{"compound": "BeZnS2", "space_group": "No. 122", "system": "neutral beryllium vacancy, 32-atom cell", "method": "DD-r2SCANH", "remark": "doubtful", "net μ_spin per cell [Bohr magnetons]": 0.250, "largest atomic spin magnetic moment [Bohr magnetons]": 0.053}